DFT results

When an O vacancy in the near-interface region of a SiO2/Si3N4 heterostructure (1.5 Å deep in the a-SiO2 layer measured from interface 1, bonded to 2 Si) is calculated with r²SCAN (remark: one site in one model; a metastable level in HSE06; the carrier is trapped on other atoms nearby; not converged with the cell's size; the same calculation in HSE06 missed its lab check), the +2/+1 trap level above the valence band edge of amorphous Si3N4 is 0.30 eV.